First-principles data

- Au4Si (space group I-42m, No. 121), (110) slab, 8.0 Å film: HSEsol (remark: doubtful: it includes the strain energy of another functional's geometry) surface energy γ 1.01 J/m^2
- Fe5Zn (space group Cmmm, No. 65), (010) slab, 5.9 Å film: PBEsol surface energy γ 3.00 J/m^2
- Co5MoTi6 (space group Immm, No. 71), (001) slab, 6.3 Å film: MACE-MPA-0 (machine-learned potential) surface energy γ 2.08 J/m^2
- CHf2N3Ta2 (space group P-3m1, No. 164), (11-20) slab, 7.7 Å film: AM05 (remark: doubtful: it includes the strain energy of another functional's geometry) surface energy γ 3.16 J/m^2
- Mg4Y5Zn (space group P4/mmm, No. 123), (110) slab, 10.3 Å film: r2SCAN surface energy γ 1.06 J/m^2
- CHf2Mg (space group R-3m, No. 166), (11-20) slab, 8.1 Å film: SevenNet-0 (machine-learned potential) surface energy γ 1.69 J/m^2
- As2CuY (space group I4/mmm, No. 139), (100) slab, 5.8 Å film: r2SCAN surface energy γ 1.31 J/m^2
- D022 Pt3V, (100) slab, 7.7 Å film: r2SCAN (remark: doubtful: it includes the strain energy of another functional's geometry) surface energy γ 2.40 J/m^2
- InScZr4 (space group Cmmm, No. 65), (010) slab, 14.1 Å film: PET-OMat-S (machine-learned potential) surface energy γ 1.58 J/m^2
- AuNb8 (space group I4/mmm, No. 139), (110) slab, 6.8 Å film: HISS (remark: doubtful: it includes the strain energy of another functional's geometry) surface energy γ 2.90 J/m^2
- N3Ti2Zr2 (space group C2/m, No. 12), (001) slab, 15.3 Å film: MACE-MPA-0 (machine-learned potential) surface energy γ 1.82 J/m^2
- Ca2RuSi2 (space group C2/m, No. 12), (010) slab, 8.5 Å film: HSE06 (remark: doubtful: it includes the strain energy of another functional's geometry) surface energy γ 1.25 J/m^2
- As3Ga5NP (space group Imm2, No. 44), (100) slab, 7.6 Å film: PBEsol surface energy γ 0.65 J/m^2
- AgAlZr (space group P-6m2, No. 187), (11-20) slab, 11.2 Å film: LDA (remark: doubtful: it includes the strain energy of another functional's geometry) surface energy γ 1.95 J/m^2
- Li2NbO3 (space group C2/m, No. 12), (010) slab, 8.8 Å film: HSE06 surface energy γ 1.67 J/m^2
- Mg2NbIr (space group F-43m), (110) surface, 18.0 Å film: PBEsol surface energy γ 1.77 J/m^2
- AlMg2Pd5 (space group Pbam, No. 55), (100) slab, 10.8 Å film: vdW-DF2 (remark: doubtful: it includes the strain energy of another functional's geometry) surface energy γ 1.11 J/m^2
- Ag6CaLa2 (space group P6/mmm, No. 191), (10-10) slab, 21.4 Å film: r2SCAN surface energy γ 0.98 J/m^2
- Ti2Ge (space group I4/mmm), (001) surface, 21.4 Å film: PET-OMat-S (machine-learned potential) surface energy γ 1.38 J/m^2
- Y5GaAl4 (space group P4/mmm), (110) surface, 5.0 Å film: LDA (remark: doubtful: it includes the strain energy of another functional's geometry) surface energy γ 1.33 J/m^2
- Ba3Ga2Pd2 (space group Immm, No. 71), (100) slab, 10.9 Å film: HSE06 (remark: doubtful: it includes the strain energy of another functional's geometry) surface energy γ 0.55 J/m^2
- GaGe2Pd8 (space group Immm, No. 71), (001) slab, 11.6 Å film: PET-MAD-S 1.6 (machine-learned potential) surface energy γ 1.35 J/m^2
- Cd2HgSe2Te (space group Cm, No. 8), (010) slab, 6.6 Å film: r2SCAN surface energy γ 0.29 J/m^2
- Ag7In3 (space group C2/m, No. 12), (110) slab, 8.1 Å film: HISS (remark: doubtful: it includes the strain energy of another functional's geometry) surface energy γ 0.86 J/m^2
- Cl6CrNaTl2 (space group P-3m1, No. 164), (11-20) slab, 13.8 Å film: PBEsol surface energy γ 0.10 J/m^2
- AsBiSr (space group Cmcm, No. 63), (001) slab, 8.7 Å film: r²SCAN+D3(BJ)+SOC (remark: doubtful: it includes the strain energy of another functional's geometry) surface energy γ 0.45 J/m^2
- Al2AuCa (space group Cmcm, No. 63), (001) slab, 14.0 Å film: PET-MAD-S 1.6 (machine-learned potential) surface energy γ 1.37 J/m^2
- Pd2SSe2Te (space group P21, No. 4), (100) slab, 6.1 Å film: PBEsol surface energy γ 0.42 J/m^2
- Ag3GaSr (space group I4mm, No. 107), (100) slab, 7.0 Å film: HISS (remark: doubtful: it includes the strain energy of another functional's geometry) surface energy γ 0.76 J/m^2
- CsRbTe3 (space group Cmc21, No. 36), (110) slab, 6.8 Å film: AM05 (remark: doubtful: it includes the strain energy of another functional's geometry) surface energy γ 0.13 J/m^2
- AlInPSb (space group R3m, No. 160), (11-20) slab, 6.3 Å film: HSEsol+SOC (remark: doubtful: it includes the strain energy of another functional's geometry) surface energy γ 0.53 J/m^2
- clinopyroxene CoGe2O6Sr, (001) slab, 10.5 Å film: PBEsol surface energy γ 0.88 J/m^2